First-principles data

crystal, symmetry, system, measured, theory, remark, result
PtNiGe2, P21/c, -, -, DFT-PBE, doubtful: it includes the strain energy of another functional's geometry, formation energy from the elements -0.33 eV/atom
LaAlSi, "I41md, No. 109", "neutral vacancy on the La sublattice, vs. pure elements, 30 atoms/cell", -, DFT-PBE, -, defect formation enthalpy ΔH_f 4.12 eV
FeNiB, -, "(010) film, about 8 Å thick ({100} on the underlying tetragonal axes)", -, DFT-r2SCAN, -, D(E) averaged from about 0.2 eV below to about 0.2 eV above E_F 0.487 states/eV per atom; spin polarisation of the electronic states near the Fermi level -54.02 %; maximum spin magnetic moment on a single atom 2.756 Bohr magnetons
NbRu2Al, Fm-3m, -, -, SCAN, -, D(E) averaged from about 0.4 eV below to about 0.4 eV above E_F 0.058 states/eV per atom
AlZn, "Pmma, No. 51", -, -, SevenNet-0 (machine-learned potential), -, V/N 16.0 Å³ per atom
AgI, F-43m, -, "bulk modulus = 24.3 GPa (cubic ZnS type, mean cation polyhedral modulus, equals crystal's by symmetry)", DFT-PBEsol, -, bulk modulus B_0 34 GPa
KAlF4 (potassium tetrafluoroaluminate), "I-4m2, No. 119", -, -, DFT-PBE, -, lattice constant a 7.315 Å; unit-cell parameter c 3.764 Å
NbWSSe3, "P3m1, No. 156", -, -, r²SCAN+D3(BJ), -, formation energy from the elements -0.87 eV/atom
ordered Ga0.5Al0.5As0.5Sb0.5, "P3m1, No. 156", "(11-20) face, slab thickness = 8.5 Å", -, DFT-HSE06, -, theoretical bandgap 1.79 eV
ordered Sn0.5Ge0.5Se0.5Te0.5, "P4mm, No. 99", "(1 1 0) face, slab thickness = 5.9 Å", -, TPSS, -, E_vac − E_CBM 3.26 eV
ordered In0.6Al0.2Ga0.2P, "Cm, No. 8", "(0 1 0) face, slab thickness = 4.0 Å", -, HSE06@PBE, -, IP 5.98 eV
defect chalcopyrite cadmium gallium telluride, "I-4, No. 82", "neutral vacancy on the Te sublattice, vs. pure elements, 35 atoms/cell", -, PET-OMat-S (machine-learned potential), -, defect formation enthalpy ΔH_f 1.97 eV
NbMoW2Se8, Pmm2, -, -, rVV10, -, V/N 21.7 Å³ per atom
ordered Cd0.5Hg0.5S0.5Te0.5, "R3m, No. 160", -, -, DFT-PBEsol, -, lowest zone-center optical phonon frequency (negative if imaginary) 23.41 cm^-1
ordered ScTa0.5Nb0.5N2, "P-6m2, No. 187", -, -, PET-OMat-S (machine-learned potential), -, "second-order elastic constant C44 189.1 GPa; polycrystalline Poisson's ratio ν (Hill average) 0.198; speed of sound (longitudinal, polycrystalline) 8.010 km/s; transverse elastic wave velocity in the polycrystal 4.915 km/s; Debye temperature from elastic constants 727.5 K"
LaAgO2, "R-3m, No. 166", "(11-20) face, slab thickness = 5.8 Å", -, MACE-MPA-0 (machine-learned potential), -, γ_surf 0.77 J/m²